[ωB97M-V//ωB97X-D3(BJ)] gaseous BF2(thf), name: difluoro(tetrahydrofuran)boron (remark: not checked against measurements): adiabatic electron affinity (the anion is in loosely held pieces) = 1.04 eV